## Sb2Si3O9 (P63/m)
HSE06 results
calculated direct gap E_g^dir: 5.76 eV

## ordered MgHf0.5Ti0.5O3 (R3)
HSE06 results
calculated direct gap E_g^dir: 5.50 eV

## PbS2Sn (R3m)
HSE06 results
calculated direct gap E_g^dir: 0.25 eV

## Rb2CaMg(BO3)2 (P-3m1)
HSE06 results
calculated direct gap E_g^dir: 5.64 eV
crystallographic density D_x: 3.83 g/cm^3
ΔE vs. competing phases: 124 meV/atom